Calculated properties

[HSE] spinel CoCr₂O₄ (Fd3̄m): spin magnetic moment of Co = 2.50 μ_B, spin magnetic moment of Cr = 2.46 μ_B